Simulation summary

monoclinic Co$_{2}$In$_{3}$La$_{3}$ (C2/m, No. 12) by r2SCAN → first-neighbor distance r(La–Co) 2.56 Å, first-neighbor distance r(Co–In) 2.63 Å, d$_{NN}$(In–In) 3.34 Å, first-neighbor distance r(La–In) 3.34 Å
SrTiF6 (R-3m) by r2SCAN → in-plane (ab) electron effective mass 11 m_e, electron effective mass along the c axis 13 m_e